| Crystal | System | Method | Net spin on all the B atoms [electrons] | Net spin on all the C atoms [electrons] | Net spin on all the N atoms [electrons] |
|---|---|---|---|---|---|
| hexagonal boron nitride | C–C complex (C<sub>N</sub>–C<sub>N</sub>), spin-1/2 center in the +1 charge state, approximate point group C2v, lattice fixed to experiment | DFT-HSE06 | 0.14 | 0.55 | 0.32 |